{"compound": "Cd4 O5 Sr1", "space_group": "I4/m, No. 87", "method": "WC", "elastic constant C13 [GPa]": 88.47, "elastic constant C33 [GPa]": 220.8, "elastic constant C44 [GPa]": 49.82, "Poisson's ratio (Hill average)": 0.316, "longitudinal speed of sound in a polycrystal [km/s]": 5.361, "transverse speed of sound in a polycrystal [km/s]": 2.783}
{"compound": "Pd1 Rh3 Y4", "space_group": "P4/mmm, No. 123", "method": "DFT-PBEsol", "elastic constant C33 [GPa]": 157.4, "elastic constant C44 [GPa]": 39.51, "Poisson's ratio (Hill average)": 0.360, "longitudinal speed of sound in a polycrystal [km/s]": 4.477, "transverse speed of sound in a polycrystal [km/s]": 2.092, "elastic Debye temperature [K]": 259.6}